First-principles data

Calculations on Ca8MgRh2 [C2/m] with r2SCAN yield an absorption cross section per unit volume of a small sphere in water from 400 to 700 nm of 39 μm²/μm³ and an absorption cross section per unit volume of a small sphere in water from 700 to 1350 nm of 7.2 μm²/μm³.

With r2SCAN, we obtain for Y2RuIrZn [Imm2] a compression modulus of 118 GPa.

Calculations on C14H15N3O5S2 [P1] with r²SCAN+rVV10 yield an average electron effective mass of 11.00 m₀.

Calculations on NiO6OsPb [P312] with r²SCAN+U yield a cell volume per atom of 13 Å^3/atom.